Calculations on an O vacancy in amorphous InGaZnO4 (cooled at 270 K/ps) (168-atom sample no. 8) with HSE (remark: a learned potential made the glass; not checked against measurements; the RPA puts such levels lower in energy; corrected for the glass's own relaxation) yield an E_CBM − ε(+2/0), each charge state in its own ground-state site of -0.03 eV.